Simulation summary

[r2SCAN, with independent particles] TiNi₂Zn in Fm-3m, No. 225, gap: HSE06, wavelength: 438, period: 120, width: 36, height: 180: film refractive index at 438 nm = 3.47, film extinction coefficient at 438 nm = 2.94